First-principles data

With r2SCAN, we obtain for InGa<sub>5</sub>Al<sub>2</sub>As<sub>8</sub> (R3m) an electron effective mass of 0.06 electron masses.
With PBEsol+D3(BJ), we obtain for CuSbTe<sub>2</sub> (Pnma) an electron effective mass of 0.33 electron masses.
Calculations on Co<sub>2</sub>GeS<sub>4</sub> (I-42m) with HSE06 (remark: doubtful: it relaxed to a cell whose proportions differ from the given one's by over 8%) yield an electron effective mass of 1.45 electron masses.
With r2SCAN+D4, we obtain for Na2In2OSe3 (C2) an electron effective mass of 0.24 electron masses.
With PBEsol, we obtain for Sn2GeSiO8 (C2/m) an electron effective mass of 0.23 electron masses.
Calculations on InAl2P2Sb (Cm) with r2SCAN (remark: doubtful) yield an electron effective mass of 0.35 electron masses.
With LDA, we obtain for Te<sub>4</sub>SbAs<sub>3</sub>I<sub>4</sub> (Cm) an electron effective mass of 0.22 electron masses.
With PBEsol, we obtain for GaBNP (P3m1) (-3.6% biaxial strain in the (0001) plane, other dimensions held) an electron effective mass of 0.25 electron masses.
With PBEsol, we obtain for PbB<sub>2</sub>HfSe<sub>6</sub> (R-3) an electron effective mass of 0.33 electron masses.
Calculations on AgCd2GaSe4 (I-42m) with r2SCAN+D3(BJ)-ATM yield an electron effective mass of 0.10 electron masses.
With r2SCAN, we obtain for Mg<sub>2</sub>PbSeS<sub>2</sub> (C2/m) (remark: doubtful) an electron effective mass of 0.40 electron masses.
With TASK, we obtain for Rb<sub>2</sub>CdSnCl<sub>6</sub> (R-3) an electron effective mass of 0.40 electron masses.